Simulation summary

* Ba₃Mo₂O₉ in R-3c: hybrid DFT (HSE06) calculated least direct gap 4.27 eV
* MgZn₄O₅ in P3m1: r2SCAN+rVV10 density 5.19 g/cm³, energy above competing phases 26 meV/atom, cohesive energy 4.19 eV/atom
* Ba4HfO6 in R-3c, temperature: 300, carriers: electrons, doping: 19: DFT (r2SCAN) mobility of electrons at 300 K by AMSET along the second-best axis 2 cm²/(V s), share of polar phonons in the pure crystal's scattering of electrons at 300 K 100 %, rate at which polar phonons scatter electrons in the pure crystal at 300 K 214.9 per ps, mobility with 10¹⁹ electrons per cm³ at 300 K by AMSET 3 cm²/(V s), conductivity with 10¹⁹ electrons per cm³ at 300 K by AMSET 5 S/cm, peak power factor with electrons at 300 K by AMSET along the best axis 10.4 μW/(cm K²)
* ZnGeAsP in Cc: DFT (r2SCAN) density 4.78 g/cm³, energy above competing phases 3 meV/atom, cohesive energy 3.15 eV/atom
* WSb₂O₆ in Fmm2: r2SCAN+rVV10 formation energy -1.9 eV per atom
* Cu₂HgSnTe₂Se₂ in C2: HSEsol calculated least direct gap 0.39 eV, calculated band gap with spin-orbit coupling 0.26 eV, density 6.73 g/cm³
* GaSiO₃ in P-31m: r2SCAN+rVV10, averaged at 300 K mean hole mass 0.66 mₑ
* HgGa₄Sb₄Te(001) in Cm: r2SCAN+rVV10 surface energy 0.6 J/m²